formula; case; functional; remark; result
amorphous SiO2 with 4.1 OH per nm²; SiCl4 adsorbed, 1.45 nm² cell; transition-state theory on HSE06-D3(BJ)//r²SCAN+rVV10; "not checked against measurements; one patch of a glass that a learned potential made; the reference surface relaxed to a lower form; the slab has a lower form"; "Arrhenius activation energy E_a,des for desorption of the intact molecule, T = 250 °C 0.64 eV; log10 of the rate coefficient for molecular desorption in s⁻¹ at 150 °C 8.1; log10 of the rate coefficient for molecular desorption in s⁻¹ at 250 °C 9.6; log10 of the rate coefficient for molecular desorption in s⁻¹ at 350 °C 10.6; log10 of the rate coefficient for molecular desorption in s⁻¹ at 450 °C 11.2"
a-Si3N4 with 4.3 NH2/nm² and 4.3 NH/nm²; "bis(ethylcyclopentadienyl)ruthenium adsorbed on a full inhibitor layer of 1,2,4-triazole (bound by triazole + NH2* → C2H2N3* + NH3; 3.4 per nm²), slab cell with a surface area of 1.16 nm²"; transition-state theory on ωB97M-V//r²SCAN+rVV10; "not checked against measurements; one patch of a glass that a learned potential made; the slab has a lower form; with estimated vibrations"; "Arrhenius activation energy E_a,des for desorption of the intact molecule, T = 250 °C 0.90 eV; log10 of the rate coefficient for molecular desorption in s⁻¹ at 150 °C 7.5; log10 of the rate coefficient for molecular desorption in s⁻¹ at 250 °C 9.6; log10 of the rate coefficient for molecular desorption in s⁻¹ at 350 °C 11.0"
clean tungsten (110) surface; 1,2-ethanedithiol adsorbed, slab cell with a surface area of 1.13 nm²; transition-state theory on rev-vdW-DF2//r²SCAN+rVV10; this method missed its lab check on desorption; "Arrhenius activation energy E_a,des for desorption of the intact molecule, T = 250 °C 2.64 eV; log10 of the rate coefficient for molecular desorption in s⁻¹ at 150 °C -12.0; log10 of the rate coefficient for molecular desorption in s⁻¹ at 250 °C -6.0; log10 of the rate coefficient for molecular desorption in s⁻¹ at 350 °C -1.9; log10 of the rate coefficient for molecular desorption in s⁻¹ at 450 °C 1.0"
clean ruthenium (0001) surface; "H2O adsorbed on a full inhibitor layer of acetic acid (bound by AcOH → C2H3O2* + ½ H2; 7.6 per nm²), slab cell with a surface area of 1.57 nm²"; transition-state theory on r²SCAN+rVV10; "this method missed its lab check on layers' densities and losses; includes a rearrangement of the surface"; "Arrhenius activation energy E_a,des for desorption of the intact molecule, T = 250 °C 0.61 eV; log10 of the prefactor of molecular desorption in s⁻¹ at 250 °C 17.3; log10 of the rate coefficient for molecular desorption in s⁻¹ at 150 °C 9.9; log10 of the rate coefficient for molecular desorption in s⁻¹ at 250 °C 11.3; log10 of the rate coefficient for molecular desorption in s⁻¹ at 350 °C 12.3; log10 of the rate coefficient for molecular desorption in s⁻¹ at 450 °C 12.9"
clean TiN(100) surface; tricarbonyl(1,3-cyclohexadiene)ruthenium adsorbed, slab cell with a surface area of 1.16 nm²; transition-state theory on optB88-vdW//r²SCAN+rVV10; not checked against measurements; "Arrhenius activation energy E_a,des for desorption of the intact molecule, T = 250 °C 1.29 eV; log10 of the rate coefficient for molecular desorption in s⁻¹ at 150 °C 4.9; log10 of the rate coefficient for molecular desorption in s⁻¹ at 250 °C 7.9; log10 of the rate coefficient for molecular desorption in s⁻¹ at 350 °C 9.9; log10 of the rate coefficient for molecular desorption in s⁻¹ at 450 °C 11.3"